Calculated properties

formula  space group  system  theory  remark  result
interstitial La in a-SiN:H with 20 at.% H  -  charge 0 e, most stable site in each amorphous cell, cell-averaged  PBEsol on r2SCAN geometries  not checked against measurements; the glass is a bond-switching model; charge or spin leaves the guest in some cells; the guest binds to a flaw of the glass in some cells  solution energy relative to bulk La -1.91 eV; insertion energy relative to an isolated La atom -6.65 eV
a-InGaZnO (In:Ga:Zn = 1:3:2)  -  Ga atom (neighbours O at 1.83, 1.90 and 1.90 Å; nearest metal Ga at 2.99 Å; 1.69 Å from the defect) with the most spin in its sphere at an O vacancy (charge +1; the missing O was bonded to 3 Ga; nearest metals Ga at 1.7 Å, Ga at 1.7 Å, Zn at 3.1 Å, Ga at 3.3 Å and Zn at 3.3 Å)  LAK on r2SCAN geometries  not checked against measurements; a learned potential made the glass; the isotropic part lacks core polarization; this form is never the stable one in HSE06  a_iso for ⁶⁹Ga 2016 MHz; principal value of A(⁶⁹Ga) with the smallest magnitude 1943 MHz; intermediate-magnitude principal value of the ⁶⁹Ga hyperfine tensor 1944 MHz; ⁶⁹Ga HFC tensor principal value of greatest magnitude 2161 MHz
amorphous In-Ga-Zn oxide (In:Ga:Zn = 1:4:1)  -  O atom (bonded to 1 In and 2 Ga; 3.22 Å from the defect) at interstitial H (charge +1; as a hydroxyl; nearest metals Ga at 2.3 Å, Zn at 2.5 Å, Ga at 2.5 Å, Ga at 2.5 Å and Zn at 2.8 Å)  r2SCAN  not checked against measurements; a learned potential made the glass; without the cell's charged background, about 0.2 eV higher per unit of positive charge; with the core hole its sign may differ  initial-state O 1s core-level shift (CLS) from the mean O binding energy in the defect-free film -0.56 eV; initial-state contribution to the O 1s binding energy shift, referenced to the same atom with no defect present 0.14 eV
bare copper(110)  -  full inhibitor layer of (dimethylamino)trimethylsilane (bound by SiMe3(NMe2) → SiC5H14N* + ½ H2), in-plane cell area 1.08 nm², areal density of 1.9 molecules/nm²  r2SCAN+rVV10  this method missed its lab check on layers' densities and losses  mean reaction energy, ΔE_rxn, per molecule -0.92 eV; ΔE_rxn for re-adsorbing the most weakly bound molecule -0.83 eV
O vacancy near the interface between amorphous Al₂O₃ and bixbyite In₂O₃(001), Al₂O₃ on top  -  7.2 Å into the bixbyite In2O3 from interface 2, total charge +1, reaction: H in the O vacancy → the vacancy + H on a nearby anion  r2SCAN  one path at one site in one model; may include a change elsewhere in the stack; an end point may not be fully relaxed; not checked against measurements  forward barrier height 1.42 eV; barrier height for the reverse reaction 0.67 eV; reaction energy 0.75 eV
zinc blende SiGe  F4̄3m  germanium interstitial, an ordered alloy, charge 0, atom: Ge with 3 Ge at 2.43 to 2.63 Å and 4 Si at 2.49 to 2.92 Å, part of the defect  r2SCAN  metastable, as the same atoms form a lower defect; leaves out electrons in basins with no nucleus  QTAIM atomic charge of Ge in the ground state -0.04 e; shift in the QTAIM atomic charge of Ge from its value in the defect-free crystal 0.31 e
the aqueous cleavage of the Si-O bond of Si(OSiH3)3-OH (a cluster model of SiO2) by NH2OH (by its O)  -  3 further explicit waters, etchant at 1 mol/L, associative path  ωB97M-V/SMD//B3LYP-D4  this method missed its lab check  electronic energy of the reactant complex relative to the isolated reactants -37.7 kJ mol⁻¹; electronic energy ΔE of the first TS (formation of the silicon-oxygen bond) with the isolated reactants as zero -20.5 kJ mol⁻¹; E_el(INT1, adduct) − E_el(separated reactants) -44.9 kJ mol⁻¹; ΔE_elec of the H-transfer transition state TS2 vs. separated reactants 4.9 kJ mol⁻¹; electronic energy change on forming the second intermediate (an adduct) from the isolated reactants -2.7 kJ mol⁻¹; electronic energy ΔE of the third TS (rupture of the Si–O bond) measured from the isolated reactants 5.9 kJ mol⁻¹
H₂SO₄ attack on a Si(OSiH₃)₂(OH)-OSiH₃ cluster representing SiO₂ with Si–O bond rupture in aqueous medium  -  3 extra explicit H2O, [preassociated etchant] = 1 M, associative mechanism  ωB97M-V/SMD//B3LYP-D4  this method missed its lab check  gas-phase electronic contribution to the activation free energy at 25 °C -91.1 kJ mol⁻¹; continuum solvation correction ΔΔG_solv to the free-energy barrier at 25 °C 89.3 kJ mol⁻¹; contribution of the zero-point energy change to the free energy of activation at 25 °C 4.5 kJ mol⁻¹; ΔH_therm contribution to ΔG‡(25 °C) -4.0 kJ mol⁻¹; −TΔS‡ at 25 °C 69.8 kJ mol⁻¹
single Pd atom adsorbed on Pd(111)  -  -  PBEsol  -  nearest-neighbor Pd distance at the lowest-energy site 2.55 Å; vertical adatom height in the most favourable adsorption site, referenced to the clean surface's outermost atom 1.92 Å; Bader charge at the lowest-energy site 0.05 e; absolute Hirshfeld spin moment of the adatom at its most stable site 0.00 μ_B; hcp-site energy referenced to the fcc site 0.086 eV
reduced-density amorphous InGaZnO₄ (ρ = 4.75 g cm⁻³)  -  O atom (bonded to 1 In and 2 Ga at 1.83 to 2.12 Å), undefected host, quenched structure no. 1  HSE06 on r2SCAN geometries  such values missed their lab check; a learned potential made the glass  ¹⁷O quadrupolar coupling constant C_Q 6.42 MHz
gas-phase dissociative electron attachment e⁻ + SiCl3(OPh) → SiCl2(OPh) + Cl⁻  -  -  B2GP-PLYP-D3(BJ)//ωB97X-D3(BJ)  not checked against measurements  thermodynamic threshold energy at 0 K 1.24 eV
Cd (single atom) / free-standing pristine hexagonal SiO₂ bilayer  -  at the energy maximum along the penetration reaction coordinate  r2SCAN+rVV10  -  energy penalty for distorting the sheet 0.26 eV
amorphous SiO2 with 4.1 OH per nm²  -  reaction O-[C4H12NSi]* + HfI4 → O-HfI3* + [C4H12NSi]I at a full inhibitor layer of bis(dimethylamino)dimethylsilane (bound by SiMe2(NMe2)2 + H* → SiC4H12N* + C2H7N; 2.1 per nm²), less one molecule per cell,, 1.45 nm² cell, gas at 10 Pa  transition-state theory on rev-vdW-DF2//r2SCAN+rVV10  not checked against measurements; one patch of a glass that a learned potential made; the reference layer relaxed to a lower form; the slab has a lower form; with estimated vibrations  log10 of the net rate per site in s⁻¹ at 150 °C, ignoring competing reactions -13.8; log10 of the net rate per site in s⁻¹ at 250 °C, ignoring competing reactions -11.5; log10 of the net rate per site in s⁻¹ at 350 °C, ignoring competing reactions -9.9
interstitial H near the interface of HfO2/SiO2 on Si0.75Ge0.25(001) strained to Si  -  0.4 Å into the Si0.75Ge0.25 from interface 4, the lower (001) face of Si0.75Ge0.25 against SiO2, bonded to 2 Si at charge +1, bonded to 1 Si at charge -1  HSE06  one site in one model; this method missed its lab check; includes rebonding  1D configuration coordinate offset ΔQ, charge states +1/-1 7.2 amu^½ Å
a-InGaZnO (In:Ga:Zn = 1:2:1)  -  O atom (bonded to 1 In and 2 Ga; to 2 In and 1 Ga without the defect; 1.84 Å from the defect) at an O vacancy holding one H (charge -1; as H on metal; the missing O was bonded to 1 In, 1 Ga and 1 Zn; nearest metals In at 2.0 Å, Zn at 2.1 Å, Ga at 2.6 Å, Ga at 3.2 Å and Zn at 3.5 Å)  r2SCAN  not checked against measurements; a learned potential made the glass; metals trap two of the electrons, and in HSE06 such forms are almost never as stable as charge +1; includes a lasting rearrangement of the glass; without the cell's charged background, about 0.2 eV higher per unit of positive charge; with the core hole its sign may differ  initial-state O 1s core-level shift (CLS) from the mean O binding energy in the defect-free film -0.12 eV; initial-state contribution to the O 1s binding energy shift, referenced to the same atom with no defect present -0.03 eV
CoF₂ on Co(0001)  -  -  detailed balance with unit sticking on optB88-vdW//rev-vdW-DF2  the same calculation in rev-vdW-DF2 missed its lab check on binding energies  log10 of the thermal desorption rate constant k_des in s⁻¹ at 200 °C -11.9; log10 of the thermal desorption rate constant k_des in s⁻¹ at 300 °C -6.9; log10 of the thermal desorption rate constant k_des in s⁻¹ at 400 °C -3.4
palladium silicide (Pd₂Si)  P6̄2m  free-standing (112̄0) slab, 0.65 nm thick,, asymmetrically terminated film of 10 atomic planes, Pd outermost on the top side, with the next Pd plane 0.44 Å below the cut  RPBE on rescaled r2SCAN geometries  this method missed its lab check on elements' work functions  (Φ_top + Φ_bottom)/2 4.39 eV
zinc-blende InP  F-43m  Ta on In's site, neutral, 2 unpaired electrons  PBEsol  from a small supercell, whose images affect the defect strongly  radial distance R of the 4 nearest P atoms from Ta 2.43 Å; Ta–P stretching force constant for the 4 nearest P neighbors 8.9 eV/Å²
tantalum nitride (Ta₅N₆)  P6₃/mcm  -  PBEsol on r2SCAN geometries  -  E_f -1.3 eV atom⁻¹
[VCl(OH)₂(H₂O)₃](aq)  -  spin-1 octahedral complex  B3LYP-D4/C-PCM with no outer waters  -  largest harmonic wavenumber 3832 cm-1
gallium aluminum nitride (GaAl₇N₈)  Cm  ruthenium substitutional on aluminum, alloy with ordered site occupancy, 4b crystallographic site with 4 adjacent nitrogen atoms, 1.89 Å away on average  r2SCAN with HSE06 band edges  less sure for a partly filled d or f shell; a charge may not be stable; an unsure finite-size correction; the host's gap may be too narrow  trap level E_t − E_v (3+/2+) 0.28 eV; trap depth E_c − E_t (3+/2+) 4.95 eV
2H-WS2 (P63/mmc) with N on 2.08% of the S sites (7.7×10²⁰ cm⁻³)  -  bulk layered crystal, periodic array of neutral dopants, at the undoped r2SCAN+rVV10 lattice, no spin-orbit coupling  LAK on r2SCAN+rVV10 geometries  not checked against measurements  doping-induced shift of the lowest level of the split conduction band edge 0.023 eV; spectral weight of the lowest level of the split conduction band edge 49 %; shift of the second-lowest split CBM level upon doping 0.072 eV; Bloch spectral weight of the next-to-lowest level of the split CB edge 31 %; energy shift upon doping of the third-lowest level of the split conduction band minimum 0.191 eV; spectral weight of the third-lowest level into which the conduction band edge splits 15 %
gaseous Ni(MeCp)(allyl)  -  name: (allyl)(methylcyclopentadienyl)nickel  ωB97X-D3(BJ)  -  minimum Ni–C distance between central atom and ligand 1.939 Å; center-to-ligand d_max(Ni–C) 2.174 Å; MeCp-Ni-allyl angle 176 degrees
PF₃(ads) on Mo(110)  -  A = 1.12 nm²  RPBE//rev-vdW-DF2  -  average adsorption energy per adsorbate at a coverage of 6.2 nm⁻² (negative if bound) -0.27 eV
gaseous CrOI2  -  name: diiodooxochromium  ωB97M-V//ωB97X-D3(BJ)  not checked against measurements  adiabatic electron affinity (EA_a) 3.38 eV
a-InGaZnO (In:Ga:Zn = 4:2:3)  -  O atom (bonded to 1 In and 2 Ga; 2.94 Å from the defect) at an O vacancy (charge 0; the missing O was bonded to 1 In, 1 Ga and 1 Zn; nearest metals In at 1.4 Å, Zn at 1.9 Å, Zn at 2.7 Å, Ga at 3.1 Å and In at 3.4 Å)  HSE06 on r2SCAN geometries  such values missed their lab check; a learned potential made the glass  ¹⁷O quadrupolar coupling constant C_Q 4.99 MHz
P21/c ZrO₂ with 12.5% of the cations replaced by Ti  -  epitaxially strained to the (111) plane of the polar phase at -2% biaxial strain, in its own lowest-energy orientation, single Zr₂₈Ti₄O₆₄ SQS  PBEsol  not checked against measurements; the monoclinic phase is strongly distorted  shortest edge length of the pseudo-cubic unit cell 5.027 Å; b_pc (a_pc ≤ b_pc ≤ c_pc) 5.124 Å; longest pseudocubic lattice constant 5.336 Å
CH₂ICH on Ru(0001)  -  -  rev-vdW-DF2  some starts fell apart, so it may be short-lived  Bader net charge Q_ads -0.33 e; change in work function due to adsorption of one adsorbate per 1.02 nm² -0.83 eV; largest harmonic frequency of the adsorbed species 3012 cm-1
amorphous Al₂O₃ with 7.2 OH/nm²  -  reaction O-H* + MoCl5 → O-MoCl4* + HCl at a full inhibitor layer of bis(dimethylamino)dimethylsilane (bound by SiMe2(NMe2)2 + H* → SiC4H12N* + C2H7N; 1.8 per nm²), supercell area of 1.11 nm²  r2SCAN+rVV10  one patch of a glass that a learned potential made; the slab has a lower form  reacting H···Cl separation at the transition state 1.46 Å; reacting Mo···O separation at the transition state 1.86 Å; reacting O···H separation at the transition state 1.34 Å; reacting Mo···Cl separation at the transition state 2.76 Å
Al in place of Ru in the Ru(0001)/SiO₂ (amorphous)/Ru(0001) heterostructure with a surplus of 1.1 O per nm²  -  electrode surface layer at interface 1, local coordination 1×O + 9×Ru, areal concentration 10.5×10¹³ cm⁻²  HSE06  one site in one model; run without spin; only its sign was checked against measurements  change in n-type Schottky barrier height, ΔSBH_n (positive with rising EWF) -0.09 eV
tungsten nickel boride (W₂NiB₂)  Immm  r2SCAN-relaxed structure, a < b < c  HSE06  -  ρλ along the a axis at constant λ 17.8 ×10⁻¹⁶ Ω m²; product of bulk resistivity and electron mean free path for current along b, with constant mean free path 20.7 ×10⁻¹⁶ Ω m²; (ρ₀λ)_c, constant mean free path 19.8 ×10⁻¹⁶ Ω m²; product of bulk resistivity and electron mean free path ρ_0λ (constant λ, conductivity averaged over directions) 19.3 ×10⁻¹⁶ Ω m²
amorphous Ga-Zn oxide (Ga:Zn = 1:1)  -  O atom (bonded to 2 Ga and 1 Zn; 2.73 Å from the defect) at interstitial H (charge -1; as H on metal; nearest metals Zn at 1.7 Å, Zn at 1.8 Å, Ga at 2.5 Å, Zn at 3.1 Å and Ga at 3.3 Å)  HSE06 on r2SCAN geometries  such values missed their lab check; a learned potential made the glass; usually not the lowest form at this charge  ¹⁷O quadrupolar coupling constant C_Q 6.13 MHz